DFT results

When V_O–F complex near the a-SiO2/a-InGaZnO4 interface, model 2 (1.7 Å into the amorphous SiO2 from interface 1) is calculated with HISS (remark: one site in one model; shallow levels aren't counted; a nearby site is lower; a lower state of another sort isn't counted; includes a wider rearrangement of the stack), the stable charge with the Fermi level at the VBM of amorphous InGaZnO4 is 1 e and the stable charge with the Fermi level at the CBM of amorphous InGaZnO4 is -1 e.